Calculated properties

Formula & Symmetry & System & Theory & Remark & Result \\
\hline
GaN & - & neutral point defect V(N), 36-atom cell & GGA-PBEsol & doubtful & total magnetization of the cell 0.411 μ_B; maximum local spin moment 0.034 μ_B \\
Sn₂GeSe₆ & No. 162 & neutral point defect Sn(Se), 27-atom cell, from the pure elements & DFT-LDA & doubtful: it includes the strain energy of another functional's geometry & formation enthalpy -0.11 eV \\
BAs & No. 194 & free-standing 2D crystal, 4 layers & HSE & - & conduction band minimum below the vacuum level 4.88 eV \\
Hg₂ZnS₂Se & No. 156 & (112̄0) surface, 4.2 Å film & DFT-LDA & doubtful: it includes the strain energy of another functional's geometry & surface energy γ 0.34 J m-2 \\